Simulation summary

formula & symmetry & theory & result \\
\hline
neodymium protactinium oxide (NdPaO$_4$) & R$\bar{3}$m & r²SCAN & distance to the next valence band 0.11 eV \\
intermetallic BaInSn & P$\bar{6}$m2 & r²SCAN & wavelength (dip in reflectance) 480 nm; reflectance (dip in reflectance) 36 % \\
Rb2In4O7 & P-31m & r²SCAN & nearest neighbours (In–O) 2.03 Å; nearest neighbours (Rb–O) 3.06 Å \\
magnesium cadmium sulfide (Mg$_5$CdS$_6$) & C2/m & r²SCAN & elastic constant (C44) 51.0 GPa; elastic constant (C55) 51.3 GPa; elastic constant (C66) 53.0 GPa; elastic constant (C15) 2.4 GPa; elastic constant (C25) -2.3 GPa; elastic constant (C35) 0.0 GPa \\